| Formula | System | Method | Mean interatomic distance from Si to its bonded neighbors [Å] | Mean interatomic distance from Sn to its bonded neighbors [Å] |
|---|---|---|---|---|
| P21/c HfO2 with 3.12% of the cations replaced by Si and 3.12% by Sn | fully relaxed, single Hf30SiSnO64 SQS | r²SCAN+rVV10 | 1.790 | 2.092 |